DFT results

DFT-HSE06 run on rhombohedral MgHgSeS (R3m, rhombohedral) finished: computed electronic band gap = 1.24 eV
DFT-r2SCAN run on orthorhombic PbZrO3 (Pbam, orthorhombic), Cu_{i} (remark: may include the filling of a band) finished: binding energy for single-Cu insertion = -3.30 eV